{"formula": "Mg6Ni intermetallic", "sg": "Cmcm, orthorhombic", "case": "(100) facet, no spin", "xc": "DFT (r2SCAN)", "surface energy σ [J/m²]": 0.88}
{"formula": "LaYBi", "sg": "I4/mmm", "xc": "DFT (r2SCAN)", "ΔEf [eV per atom]": -0.85}